When nickel(II) molybdate (Cmcm) (↑↑↓↓) is calculated with Hartree-Fock, the total magnetic moment per atom is 0.00 μB/atom.
We ran r²SCAN on Mg4Au3Sb (I4/mmm) and found that its formation energy per atom is -0.46 eV atom⁻¹.
When Hf3SnPb2O9 (Cmmm) is calculated with GW (G₀W₀@r2SCAN), the theoretical bandgap is 2.83 eV.
When Ru3Ge4 (C2/m) is calculated with r²SCAN, the DOS near EF (about ±0.2 eV) is 0.553 states/eV per atom.
We ran SevenNet-l3i5 (machine-learned potential) on PtNiK4Se4 (Cm) and found that its bulk modulus B is 28 GPa.
We ran r²SCAN on IrVGe (P-42m) (lattice fixed to that of TaIrGe) and found that its bulk modulus B is 117 GPa.
We ran GGA-PBEsol on SnGd (Pm-3m) (lattice fixed to that of LaSn) and found that its theoretical bandgap is 0.00 eV.
We ran r²SCAN on ordered WSi1.5Ge0.5 (Amm2) (uniaxially strained by -2.4% along [100]) and found that its V/N is 13.6 Å³/atom.
We ran PET-MAD-S 1.6 (machine-learned potential) on GeSeO (P31) and found that its V/N is 21.1 Å³/atom.
We ran PET-OMat-S (machine-learned potential) on Co4Nb4SiGe3 (P-43m) and found that its formation energy per atom is -0.52 eV atom⁻¹.
When BiPbPO6 (P312) is calculated with LMBJ, the theoretical smallest valence-to-conduction band gap at the same k-point is 2.200 eV.
When AuIrBa2 (R3m) (biaxial ε∥ = -2.4%, (0001) plane) is calculated with GGA-PBEsol, the average Fermi velocity is 2.503 10⁵ m/s, the strain energy Es is 15.35 meV per atom and the average in-plane stress (tensile positive) is -2.772 GPa.
When Ga2Pd5Mg (I4/mmm) (lattice fixed to that of MgPd5Cd2) is calculated with r²SCAN, the avg. NN distance rNN is 2.683 angstrom and the average distance from the Ga site to its 12 nearest neighbors is 2.763 angstrom.
When Ag2Cu2Rh3 (I4mm) is calculated with GGA-PBEsol, the V/N is 13.8 Å³/atom.
When ZrCdSi2O7 (C2) is calculated with MACE-MPA-0 (machine-learned potential), the V/N is 12.8 Å³/atom.
When TaMoSi2C4 (P3m1) is calculated with LDA, the V/N is 11.7 Å³/atom.